Calculated properties

bare (110) face of molybdenum, reaction Ru(EtCp)2 → Ru(EtCp)* + EtCp* (Ru(EtCp)2 = bis(ethylcyclopentadienyl)ruthenium) at a full inhibitor layer of acetic acid (bound by AcOH → C2H3O* + O* + ½ H2; 3.9 per nm²), cell footprint 1.54 nm²
functional: rev-vdW-DF2//r²SCAN+rVV10
remark: not checked against measurements; a product has no bond to the surface, and might desorb; its electronic state is in doubt
energy of the adsorbed products relative to the separated reactants: 0.42 eV

*AlClF → *AlF + *Cl on the Al/Ir-terminated IrAl(110) facet
functional: r²SCAN+rVV10//rev-vdW-DF2
remark: this method puts whole depositions too far uphill
Δ_rE for separately adsorbed species: 0.24 eV

SrTiO3 (amorphous), reaction Ti-O + H2O → Ti-OH + H-O of one molecule with one Ti-O bond, at one 1.76 Å bond chosen for a low-energy saddle point, where the Ti under attack has 5 O neighbours and the leaving O has 1 Ti and 2 Sr, its other bonds lying at 96° and 141° to this one
functional: PBE0-D3(BJ) on r²SCAN+rVV10 geometries
remark: the same calculation in r2SCAN+rVV10 missed its lab check on reaction energies; a learned potential made the glass; other bonds change too; the search is unsure in glasses with a metal; the attacked bond doesn't fully break
overall reaction energy from the free gas molecule and guest-free glass to the product (negative if downhill): -0.95 eV

clean InN(11-20), reaction Si (adatom) + In (top layer) → Si (top layer) + In (adatom) (an adatom's exchange into the top layer), 1.40 nm² cell
functional: HSE06-D3(BJ)//r²SCAN+rVV10
remark: not checked against measurements
energy change of the reaction: -2.50 eV
ΔE_r to the product at the lowest-energy site found: -3.27 eV

CCHCC* dissociation into CHCC* and C* on Ru(0001)
functional: r²SCAN+rVV10//rev-vdW-DF2
remark: not checked against measurements
Δ_rE for separately adsorbed species: -0.23 eV

Ir(111) surface, no adsorbates or surface termination groups, reaction CoCp(CO)2 → Co(C5H5)(CO)* + CO* (dissociative adsorption), cell cross-section 1.02 nm² parallel to the surface
functional: r²SCAN+rVV10
remark: not checked against measurements; other bonds change too
energy of the product relative to the separated reactants: -4.43 eV

CH3NCH* → CH2NCH* + H* on the Ni/Si-terminated NiSi(010) surface (lattice parameters b < a < c)
functional: RPBE//rev-vdW-DF2
remark: not checked against measurements
Δ_rE for separately adsorbed species: 0.33 eV

the reaction BH2Cl* → BHCl* + H* on Cu(111)
functional: optB88-vdW//rev-vdW-DF2
remark: not checked against measurements
Δ_rE for separately adsorbed species: 0.35 eV

elementary step SiCl3F* → SiCl3* + F* on the Si-terminated (011) surface of MnP-type RhSi (axes b < a < c)
functional: r²SCAN+rVV10//rev-vdW-DF2
remark: not checked against measurements
Δ_rE for separately adsorbed species: -1.18 eV

the reaction CH2CO* → CHCO* + H* on Pt(111)
functional: RPBE//rev-vdW-DF2
remark: not checked against measurements
Δ_rE for separately adsorbed species: 0.08 eV

native copper oxide modeled as Cu2O(100) with 5.6 bridging OH nm⁻², reaction Ru(cymene)(chd) → Ru(cymene)* + chd (with one of the surface's OH pulled off it and onto the Ru in the product's settled form; Ru(cymene)(chd) = (1,3-cyclohexadiene)(p-cymene)ruthenium), cell footprint 1.43 nm²
functional: rev-vdW-DF2//r²SCAN+rVV10
remark: not checked against measurements
energy of the adsorbed products relative to the separated reactants: 0.40 eV
ΔE_r for non-interacting reactants going to non-interacting products: 1.06 eV
overall reaction energy, separated reactants to separated products (annealed surface): 0.92 eV
product desorption energy: 0.66 eV

CHC* dissociation into CH* and C* on Ni(111)
functional: optB88-vdW//rev-vdW-DF2
remark: not checked against measurements
Δ_rE for separately adsorbed species: 0.42 eV